Computed values

At the r2SCAN+rVV10 level, a substrate-free HfO2 film 8 cation layers thick, cut parallel to the (001) plane of the tetragonal P42/nmc crystal (each surface loses 2 O per 25 Å² cell and gains 2 F per O lost, hkl referred to a 3.6 × 3.6 × 5.2 Å cell) (remark: not checked against measurements; it may have no barrier to the lower form; only metastable) shows a surface stress along the 5.04 Å cell edge (tensile positive) of -2.05 N/m, a surface stress component perpendicular to the 5.04 Å axis (positive in tension) of -2.03 N/m and a magnitude of the surface stress f_xy (x along the 5.04 Å cell edge) of 0.30 N/m.